crystal & system & theory & theoretical smallest direct gap [eV] \\
\hline
CdZn$_{3}$S$_{4}$ & slab cut parallel to the (11$\bar{2}$0) plane, thickness ≈ 8 Å, indices referred to the ordered cell, O substituted for the outermost S & r2SCAN meta-GGA & 2.410 \\